| compound | space group | case | theory | remark | result |
|---|---|---|---|---|---|
| O1 Y3 | P6322 | - | DFT-PBEsol | - | DOS within ~0.2 eV of EF 1.260 states/eV per atom; modulus of rigidity (Hill average) 39.35 GPa; VRH Young's modulus 99.37 GPa; second-order elastic constant C11 121.0 GPa; second-order elastic constant C12 47.40 GPa; second-order elastic constant C13 40.47 GPa |
| Pd2S3 | R-3m | at 4.5 GPa | vdW-DF | - | DOS within ~0.2 eV of EF 0.295 states/eV per atom |
| Ni1 Os2 Pd1 Sn4 Ta4 | I-4 | +3% biaxial strain in the (001) plane | PET-OMat-S+D3(BJ) (machine-learned potential) | - | strain energy 25.82 meV per atom; mean in-plane normal stress in the tension-positive convention 7.143 GPa |
| Ag1 Ga1 O1 S1 | C2 | - | GW (G0W0 from r2SCAN) | doubtful: a label or description may not fit the structure that was computed | photon energy at which the absorption coefficient reaches 10 μm⁻¹ 3.594 eV; reflectivity at 589 nm 18.04 %; real refractive index (589 nm) 2.476; extinction coefficient k at 589 nm 0.035; real refractive index (193 nm) 2.283; extinction coefficient k at 193 nm 1.128 |